DFT results

Within HSE06 (partly with r2SCAN force constants) + T-matrix and Boltzmann transport, interstitial Co in 4H-SiC in P63mc (4H polytype, charge +1, 2 unpaired electrons, no free-carrier scattering, 1e20 defects/cm³, averaged over directions) (remark: the same calculation in r2SCAN missed its lab check on dopants that give free carriers; the defect's scattering is probably a little low; leaves out scattering by the defect's spin or reorientation) is found to have a LTC at 300 K with a 20 nm boundary MFP of 25.2 W/(m·K), a LTC at 300 K with a 100 nm boundary MFP of 53.8 W/(m·K) and a LTC at 300 K with a 1000 nm boundary MFP of 97.7 W/(m·K).
Within PBEsol (partly with r2SCAN force constants) + T-matrix and Boltzmann transport, substitutional vanadium on the indium site in ZnInGaO$_4$ in No. 160 (ordered cell, defect charge +1, 1 unpaired e⁻, free-carrier scattering omitted, isotropic average) (remark: the same calculation in r2SCAN missed its lab check on dopants that give free carriers; the defect's scattering is probably a little low; leaves out scattering by the defect's spin or reorientation; the change in the bonds probably reaches beyond the atoms calculated; the real, disordered material conducts heat much less well; sensitive to a small gap between the defect's levels) is found to have a κ$_L$ at 300 K with 1 × 10¹⁷ defects/cm³ of 22.7 W/(m·K), a phonon heat conductivity for 1 × 10¹⁸ defects per cubic centimetre at 300 K of 22.7 W/(m·K), a lattice thermal conductivity κ$_l$ (300 K, 1e19 defects/cm³) of 22.1 W/(m·K), a phononic thermal conductivity at 300 K with 1 × 10²⁰ defects per cubic centimeter of 18.9 W/(m·K) and a κ$_L$ at 300 K with 1 × 10²¹ defects/cm³ of 11.6 W/(m·K).